With HSE06 hybrid DFT, we obtain for interstitial Ni in MgAl2O4 spinel [Fd-3m] a distance from the Ni atom to its nearest neighbour, O (charge +3) of 1.85 Å, a distance from the Ni atom to its nearest neighbour, O (charge +2) of 1.92 Å, a distance from the Ni atom to its nearest neighbour, O (charge +1) of 1.85 Å, a distance from the Ni atom to its nearest neighbour, O (charge 0) of 1.82 Å and a distance from the Ni atom to its nearest neighbour, O (charge -2) of 1.96 Å. Calculations on a Ni atom occupying a Dy lattice site in dysprosia [Ia-3, cubic] (Wyckoff 8a site, 6-fold coordinated by O, mean neighbour distance 2.28 Å) with DD-RSH-CAM yield a distance from the Ni atom to its nearest neighbour, O (charge +1) of 2.09 Å, a displacement of the Ni atom from the lattice site (charge +1) of 0.23 Å, a distance from the Ni atom to its nearest neighbour, O (charge 0) of 2.04 Å, a displacement of the Ni atom from the lattice site (charge 0) of 0.00 Å, a distance from the Ni atom to its nearest neighbour, O (charge -1) of 2.19 Å and a displacement of the Ni atom from the lattice site (charge -1) of 0.02 Å. With r2SCAN meta-GGA, we obtain for a Ni atom occupying an Y lattice site in trigonal yttrium oxyfluoride a distance from the Ni atom to its nearest neighbour, O (charge +2) of 1.81 Å, a displacement of the Ni atom from the lattice site (charge +2) of 0.66 Å, a distance from the Ni atom to its nearest neighbour, O (charge 0) of 1.89 Å, a displacement of the Ni atom from the lattice site (charge 0) of 0.55 Å, a distance from the Ni atom to its nearest neighbour, O (charge -1) of 1.99 Å and a displacement of the Ni atom from the lattice site (charge -1) of 0.51 Å.